{"compound": "hydroxylated m-HfO2(-111) (2.3 terminal OH/nm², 2.3 bridging OH/nm², 2.3 H2O/nm²)", "system": "etch step *Hf + *OH + HF(g) + NH3(g) → *Hf-F + H2O(g) + NH3(g) (HF turning OH into H2O, with NH3 as the proton's relay), 1.31 nm² surface cell", "method": "r2SCAN+rVV10", "length of the Hf–F bond formed in the reaction, in the product geometry [Å]": 1.98}
{"compound": "initially bare Cu(111), after adsorbing 9.1 S per nm²", "system": "0.66 nm² cell", "method": "rev-vdW-DF2//r2SCAN+rVV10", "remark": "a rebuilt layer, which a real surface needn't reach; r2SCAN+rVV10 missed its lab check on level shifts", "WF [eV]": 5.56, "change in surface work function compared with the surface before modification [eV]": 0.50}
{"compound": "CaF2", "space_group": "Fm-3m", "system": "interstitial P, in the lowest form on its migration path", "method": "DFT-PBEsol", "remark": "a rival form or path lies close; not checked against measurements", "lowest principal value of the defect elastic dipole, q = -1, Fermi energy at the valence-band maximum (expansion positive) [eV]": 15.3, "second-largest principal value of the elastic dipole tensor P_ij at q = -1 with the Fermi level at the valence band edge (positive sign for expansion) [eV]": 17.8, "highest principal component of the elastic dipole tensor, P_max (charge state -1, Fermi level at the valence band maximum, positive for expansion of the host) [eV]": 23.5}
{"compound": "trimolybdenum silicide (Mo3Si)", "space_group": "Pm-3n", "system": "V_Mo–O complex", "method": "DFT-r2SCAN", "remark": "not checked against measurements", "log10 of the vacancy concentration per host atom required to trap 50% of the O at 100 °C": -29.7, "log10 of the vacancy concentration per host atom required to trap 50% of the O at 400 °C": -16.8, "log10 of the vacancy concentration per host atom required to trap 50% of the O at 800 °C": -10.8}
{"compound": "wurtzite AlN with 8.33% Mg and 4.17% V on the cation sublattice", "system": "relaxed lattice parameters and positions (zero stress), one Al42Mg4V2N48 SQS, no configurational averaging", "method": "r2SCAN+rVV10", "density ρ [g/cm³]": 3.279, "effective frequency of polar phonons polarized perpendicular to c [1/cm]": 649, "effective polar phonon frequency (∥ c) [1/cm]": 590}
{"compound": "Ni single atom on pristine 1T-phase SnS2 monolayer, free-standing", "method": "r2SCAN+rVV10", "remark": "this method missed its lab check", "binding strength at the deepest site, measured from the isolated atom (positive if bound) [eV]": 4.37, "transition-state energy relative to the isolated atom, for passage through the sheet [eV]": -2.17, "formation energy at the most stable site, referenced to bulk Ni [eV]": 0.48, "E_TS for penetration vs. bulk Ni [eV]": 2.68}
{"compound": "amorphous In-Ga-Zn oxide (In:Ga:Zn = 4:2:3)", "system": "In atom (with a share of the trapped electrons; neighbours O at 2.14, 2.15 and 2.24 Å; nearest metal Zn at 2.52 Å; 1.83 Å from the defect) at an O vacancy holding one H (charge -1; as H on metal; the missing O was bonded to 1 In, 1 Ga and 1 Zn; nearest metals Zn at 1.8 Å, In at 1.8 Å, In at 2.8 Å, In at 2.9 Å and Ga at 3.1 Å)", "method": "LAK on r2SCAN geometries", "remark": "such values missed their lab check, which had only other elements; a learned potential made the glass; metals trap two of the electrons, and in HSE06 such forms are almost never as stable as charge +1", "¹¹⁵In NQCC (C_Q) [MHz]": -465, "η (EFG)": 0.33}
{"compound": "an extra Li atom in amorphous In2O3", "system": "charge +1, mean over cells", "method": "HSE06 on r2SCAN geometries", "remark": "not checked against measurements; a learned potential made the glass", "ΔE‡ for 10 Å migration from the lowest-energy site [eV]": 1.40}
{"compound": "dizirconium silicide (Zr2Si)", "space_group": "I4/mcm", "system": "r2SCAN-relaxed structure", "method": "LAK + Boltzmann transport with a constant mean free path", "remark": "the same calculation in r2SCAN missed its lab check; so anisotropic that a polycrystal's value can lie far from the mean", "apparent carrier concentration from the magnitude of the mean Hall coefficient at 295 K [×10²² cm⁻³]": 2.06, "μ_H/λ at 295 K (mean free path λ in nm) [cm²/Vs]": 1.52}
{"compound": "ruthenium (Ru)", "space_group": "P63/mmc", "system": "isolated 0.68 nm thick (11-20) slab, [1-100] transport, 5 ML slab, 300 K", "method": "PBEsol + non-self-consistent spin-orbit coupling on rescaled r2SCAN geometries", "remark": "not checked against measurements; functionals differ widely on its moments", "ballistic Landauer conductance per width [G₀/nm]": 6.68, "ballistic conductance normalised to cross-sectional area [×10¹⁵ S/m²]": 0.768, "(G_bal/A)/(G_bal/A)_bulk": 0.545, "(σ/τ)/(σ/τ)_bulk at equal constant τ": 0.193}
{"compound": "gas-phase dissociation Te(OMe)⁺ → Te + OCH3⁺ (rearranged)", "method": "ωB97M-V//ωB97X-D3(BJ)", "remark": "not checked against measurements", "fragmentation energy at 0 K [eV]": 0.89}
{"compound": "wurtzite AlN doped with 41.7% Gd on the cation sites", "system": "σ = 0, Al28Gd20N48 SQS (one configuration), homogeneous P reversal, wurtzite → h-BN-like → inverted wurtzite", "method": "HSE06 on r2SCAN+rVV10 geometries", "remark": "4f levels left out", "calculated bandgap energy (at the transition state) [eV]": 2.03}
{"compound": "nickel monosilicide (NiSi)", "space_group": "Pnma", "system": "Zn in solid solution, chemical-potential range limited by precipitation of the pure elements or by vacancies forming spontaneously, without other compounds as competing phases", "method": "RPBE on r2SCAN geometries", "remark": "not checked against measurements", "activation energy for interstitial diffusion at equilibrium under Ni-rich conditions, referenced to the most stable site [eV]": 3.97, "activation energy for interstitial diffusion at equilibrium under Si-rich conditions, referenced to the most stable site [eV]": 3.05}
{"compound": "NbSi2", "space_group": "P6222", "system": "Nb on Si's site", "method": "r2SCAN + dilute-defect thermodynamics with r2SCAN vibrations", "remark": "not checked against measurements", "log10 of the equilibrium defect site fraction (per lattice site) at 400 °C, on-stoichiometry": -24.7, "log10 of the equilibrium defect concentration per lattice site at 400 °C with 0.2 at.% excess Nb": -2.7, "log10 of the equilibrium defect concentration per lattice site at 400 °C with 0.2 at.% excess Si": -45.2}
{"compound": "pseudomorphic Ni on Mo(100)", "system": "1 monolayer", "method": "r2SCAN+rVV10", "remark": "the slab's magnetism may be an artefact", "electron work function [eV]": 5.04, "minimum interatomic distance between the first monolayer and substrate Mo [Å]": 2.51, "QTAIM (Bader) charge per atom of the first layer [e]": -0.41, "unsigned Hirshfeld spin moment per atom in the outermost layer [Bohr magnetons]": 0.62, "top-layer d-band centroid relative to the Fermi energy [eV]": -1.73}
{"compound": "amorphous phase of In-Ga-Zn-O with 4:1:1 cation stoichiometry", "system": "Ga atom (bonded to 4 O; 3.62 Å from the defect) at interstitial H (charge +1; as a hydroxyl; nearest metals In at 2.3 Å, In at 2.6 Å, Zn at 2.6 Å, In at 2.6 Å and In at 2.8 Å)", "method": "HSE06 on r2SCAN geometries", "remark": "such values missed their lab check; a learned potential made the glass", "⁷¹Ga NMR quadrupolar coupling parameter C_Q [MHz]": 12.9}
{"compound": "aqueous reaction of the OH⁻ ion with Ti(OH)3–OSi(OH)3 (a molecular model of titanium silicate) to cleave the Ti–O linkage", "system": "3 additional explicit water molecules, 1 M etchant, hydrolysis", "method": "LC-ωPBE-D3(BJ)/SMD//B3LYP-D4", "remark": "this method missed its lab check; the vibrations don't confirm a saddle; the metal has fewer neighbors than in many solids, so may react far more easily than its film; the metal may hold too few waters; ωB97M-V's barriers on metals are below measured ones; forms with a further bridge, which can be much lower, were left out", "maximum Gibbs energy rise from the reactants or any minimum to a later transition state at 25 °C [kJ mol⁻¹]": 41.2, "log10 of the pseudo-first-order Eyring rate constant per bond in s⁻¹ at 25 °C and 1 mol/L etchant": 5.6}
{"compound": "gas-phase reaction ScCp2H → ScCp2 + H", "method": "PBE0-D3(BJ)", "remark": "not checked against measurements", "bond dissociation enthalpy at 298 K [kJ mol⁻¹]": 270.0, "entropy change of the reaction at 298 K and 1 bar [J/(mol K)]": 122}
{"compound": "YIrSi", "space_group": "Pnma", "system": "r2SCAN structure, axes b < a < c", "method": "PBEsol + Boltzmann transport with a constant mean free path", "remark": "the same calculation in r2SCAN missed its lab check; the mean Hall coefficient's sign depends on the scattering that is assumed", "apparent carrier concentration from the magnitude of the mean Hall coefficient at 295 K [×10²² cm⁻³]": 10.1, "μ_H/λ at 295 K (mean free path λ in nm) [cm²/Vs]": 0.236}
{"compound": "otherwise clean silicon (001)-2×1 surface with one germanium atom just beneath the site", "system": "reaction SiH2Cl* → SiHCl* + H* (decomposition of an adsorbed fragment; the group's H moves to a surface Si atom that is three or more bonds from its site, and its Si atom bonds to a surface Si atom that is two bonds from its site) at the two atoms of one dimer (Si-SiH2Cl and Si-Cl), 2.36 nm² surface cell", "method": "RPBE//r2SCAN+rVV10", "remark": "not checked against measurements; a bare dimer is flat rather than buckled in some state", "reaction energy, E(products) − E(reactants) [eV]": -0.28, "reaction energy into the product at the optimal site identified [eV]": -0.70}
{"compound": "Ge–Si oxidation reaction between HO2⁻ and the GeHF2–SiH3 molecular cluster model of SiGe in aqueous solution", "system": "stepwise oxidation mechanism, 3 additional explicit waters, etchant concentration 1 mol/L", "method": "LC-ωPBE-D3(BJ)/SMD//B3LYP-D4", "remark": "this method missed its lab check; no saddle was found, so a constrained structure stands in for it", "ΔG‡(TS1) vs. separated reactants (Ge–O formation, 25 °C) [kJ mol⁻¹]": 21.6}
{"compound": "Rh(111) (clean surface)", "system": "Cl atom (bonded to 3 Rh of the surface) of the adsorbed product of the step MoCl5 → MoCl4* + Cl*, at a coverage of 1.01/nm²", "method": "r2SCAN ΔSCF on r2SCAN+rVV10 geometries", "remark": "not checked against measurements; the product may have lower forms", "Cl 2p3/2 XPS chemical shift referenced to Cl bonded to H in the free HCl molecule after addition of the adsorbate-free surface's work function [eV]": -3.76, "Cl 2p3/2 CLS in the initial-state approximation, relative to Cl bonded to H in gas-phase HCl, after addition of the adsorbate-free slab's work function [eV]": 0.90, "final-state term of ΔBE(Cl 2p3/2) vs. Cl bonded to H in gas-phase HCl, after adding the work function Φ of the adsorbate-free surface [eV]": -4.66}
{"compound": "a-SiO2 with 4.1 surface OH sites per nm²", "system": "band of the antisymmetric Si-O stretch of O bonded to two Si (the higher in wavenumber of 2 such; one mode per cell) at the reacting site after the step O-H* + O-SiMe2(NMe2)* → (O)2SiMe2* + HNMe2 (earlier: SiMe2(NMe2)2 binds at O-H and loses NMe2 as HNMe2), cell area 1.5 nm²", "method": "r2SCAN+rVV10", "remark": "not checked against measurements; one small patch, and a learned potential made the glass; the product may have lower forms", "out-of-plane IR intensity per cell [km/mol]": 340}
{"compound": "amorphous ternary In-Sc-O oxide, In:Sc = 5:1 by atom count", "method": "HISS", "remark": "a learned potential made the glass; not checked against measurements; larger cells give narrower gaps", "calculated bandgap with tail states included [eV]": 3.31}
{"compound": "Cr(CO)6 on the bare (001) surface of TiSi2 in the C54 structure", "system": "molecular adsorption, coverage 0.64 nm⁻²", "method": "rev-vdW-DF2", "remark": "not checked against measurements; the thin slab distorts; the surface is metastable, as it has a lower form", "adsorption energy (negative if bound) [eV]": -2.67}
{"compound": "gallium zinc oxide (amorphous, 5 Ga per 1 Zn)", "system": "O atom (bonded to 2 Ga and 1 Zn; 3.89 Å from the defect) at an O vacancy holding two H (charge 0; as two H on metals; the missing O was bonded to 3 Ga; nearest metals Ga at 1.6 Å, Ga at 2.0 Å, Ga at 2.1 Å, Ga at 3.5 Å and Ga at 3.5 Å)", "method": "DFT-r2SCAN", "remark": "such values missed their lab check; a learned potential made the glass", "C_Q (e²qQ/h) of ¹⁷O [MHz]": 4.97, "η (EFG)": 0.20}
{"compound": "InGaZnO4", "space_group": "P2/m", "system": "Sn on Ga's site next to interstitial H, with its cations ordered, net spin 1 μB at charge +1 and 0 μB at charge 0, in a metastable form at charge 0", "method": "HISS", "remark": "one charge is never the lowest (negative U); the pair isn't bound at some charges; one vibration describes it poorly; such barriers missed their lab check, and real ones can be far lower", "classical electron trapping barrier from configuration-coordinate potential energy curves, defect charge +1 before capture [eV]": 0.07, "ΔE_b for hole capture, q = 0 (classical, from potential energy curves along the configuration coordinate) [eV]": 1.08}
{"compound": "Ca3Ag2Al7", "space_group": "R-3m", "system": "r2SCAN-relaxed structure", "method": "r2SCAN with spin–orbit coupling + Boltzmann transport with a constant mean free path", "remark": "not checked against measurements", "[ρ(B) − ρ(0)]/ρ(0) (orbital, B ⊥ J, mean of three axes, Bλ = 100 T nm) [%]": 2.8, "[ρ(B) − ρ(0)]/ρ(0) (orbital, B ⊥ J, mean of three axes, Bλ = 1000 T nm) [%]": 59, "ordinary (orbital) longitudinal magnetoresistance averaged over three axes at a field–mean-free-path product of 100 T nm [%]": 1.1, "ordinary (orbital) longitudinal magnetoresistance averaged over three axes at a field–mean-free-path product of 1000 T nm [%]": 19}
{"compound": "rutile tin dioxide", "space_group": "P42/mnm", "system": "W on the Sn site, each chemical potential set to the energy per atom of the pure element", "method": "DFT-HSE06", "remark": "a hybrid suits this metal reservoir poorly; not checked against measurements", "defect formation enthalpy with the Fermi energy at midgap [eV]": -2.61, "ground-state defect charge for E_F − E_V = E_g/2 [e]": 2, "formation energy in the +2 charge state with the Fermi level at the valence band maximum [eV]": -5.47, "formation energy in the +1 charge state with the Fermi level at the valence band maximum [eV]": -3.51}
{"compound": "Nb-doped SnO2 (P42/mnm, 6.25% of Sn sites substituted, 1.7×10²¹ cm⁻³)", "system": "non-SOC calculation, ordered array of neutral impurities, host at its undoped r2SCAN lattice constants", "method": "HSE06 on r2SCAN geometries", "remark": "not checked against measurements", "doping-induced shift of the lowest sublevel of the split conduction band edge (majority spin) [eV]": 0.021, "spectral weight of the lowest level arising from conduction-band-edge splitting in the majority-spin channel [%]": 15, "doping-induced shift of the second-lowest majority-spin CBM sublevel [eV]": 0.282, "spectral weight of the second-lowest level into which the conduction band edge splits (majority spin) [%]": 78}
{"compound": "wurtzite GaN with 16.7% Mg and 16.7% Hf on the cation sublattice", "system": "(0001) film, +2% epitaxial strain, one Ga32Mg8Hf8N48 SQS supercell", "method": "r2SCAN+rVV10", "volume per cation site [Å3]": 24.74, "lattice parameter ratio c/a": 1.528, "mean internal coordinate u": 0.3916, "(σ_xx + σ_yy)/2 with z along the plane normal, tensile positive [GPa]": 5.9}
{"compound": "decomposition of surface-bound NH3 to surface-bound NH2 and H on Mo(110) with 10.7 coadsorbed O atoms per nm²", "system": "surface cell area 1.12 nm²", "method": "optB88-vdW//rev-vdW-DF2", "remark": "the same calculation in rev-vdW-DF2 missed its lab check on clean surfaces' barriers; the layer has a lower arrangement that the search missed; the barrier may be too high, as the path starts above the reactants' lowest state; any barrier to entering the layer is left out", "transition-state energy referenced to the vapour-phase reactant [eV]": -0.12}